Calculated properties

- Cr₂OTeI₂ (Pmm2): LDA+U magnetic moment 1.08 μB per atom
- MnHfO₂Br₂ (Pmm2), +3.6% uniaxial strain along [010]: vdW-DF-C09 magnetic moment 0.00 μB per atom
- MnHg₂Ga₂ (Fmmm): GGA-PBE (remark: not the ground state) magnetic moment 0.24 μB per atom
- FeCoNi₂ (R3m), at 6 GPa: GGA-PBEsol magnetic moment 1.40 μB per atom